compound, symmetry, system, method, remark, result
Pt₃TeSSe₄, #8, -, PBE+D3(BJ), -, formation energy per atom -0.38 eV per atom
niobium hemicarbide, #164, "V(C)⁰ center, 27-atom cell, C-rich", revPBE, doubtful: it includes the strain energy of another functional's geometry, formation energy 2.72 eV